Calculated properties

When one CO2 molecule in Si22C22O33H66 supercell representing low-k OSG (SiCOH) with one terminal methyl per Si (lowest-energy site in one cell, centered 1.25 Å from the nearest atom of the pristine glass, shortest contact O–H 2.53 Å) is calculated with PBE0-D3(BJ) on r²SCAN+rVV10 geometries (remark: not checked against measurements; the glass is a bond-switching model), the incorporation energy relative to the isolated gas species (negative if bound) is -0.34 eV.

When Y interstitial in a-TaN (relaxed from the largest voids, site-averaged) is calculated with r²SCAN (remark: not checked against measurements; a learned potential made the glass), the solution energy with respect to elemental bulk Y is -1.05 eV.

We ran r²SCAN on r²SCAN+rVV10 geometries on one He atom in amorphous Si2N2O (at one cell's lowest site, centred 3.08 Å from the nearest atom of the undisturbed glass, closest contact He to O 3.08 Å) (remark: not checked against measurements; a learned potential made the glass) and found that its incorporation energy relative to the isolated gas species (negative if bound) is -0.01 eV.

We ran rev-vdW-DF2 on r²SCAN+rVV10 geometries on one He atom in amorphous SiOCN network in which 11% of the atoms are hydrogen (simulation cell Si40O40N18C10H14) (lowest-energy site in one cell, centered 2.91 Å from the nearest atom of the pristine glass, shortest contact He–H 2.92 Å) (remark: not checked against measurements; the glass is a bond-switching model) and found that its incorporation energy relative to the isolated gas species (negative if bound) is -0.06 eV.

We ran optB86b-vdW on r²SCAN geometries on an Ag atom occupying a B lattice site (Ag_B) in TiB2 (titanium diboride) (P6/mmm) (remark: not checked against measurements; may not be converged with the cell's size) and found that its Ag impurity formation energy, referenced to bulk Ag and bulk B is 7.27 eV.

We ran optB86b-vdW on r²SCAN geometries on a Mg atom occupying a Co lattice site (Mg_Co) in CoSi2 (cobalt disilicide) (Fm-3m) (chemical potentials bounded by the elemental phases or spontaneous vacancy formation, competing compounds not considered) (remark: not checked against measurements) and found that its heat of solution of bulk magnesium at the Co-rich limit is 3.61 eV and its heat of solution of bulk magnesium at the Si-rich limit is 2.27 eV.

We ran HSE06 on r²SCAN geometries on an extra Cu atom in amorphous LaAlO3 (charge -1, Fermi level at mid-gap, mean over cells' lowest sites) (remark: not checked against measurements; a learned potential made the glass) and found that its E_sol (ref. free Cu atom) is 0.42 eV.

When one CH4 molecule in low-k organosilicate glass (SiCOH) with a 1:3 CH3:Si ratio (Si30C10O55H30 supercell) (at the minimum-energy site of one simulation cell, centre 2.52 Å from the closest atom of the guest-free glass, closest contact H···H = 2.38 Å) is calculated with PBE0-D3(BJ) on r²SCAN+rVV10 geometries (remark: not checked against measurements; the glass is a bond-switching model), the incorporation energy relative to the isolated gas species (negative if bound) is -0.29 eV.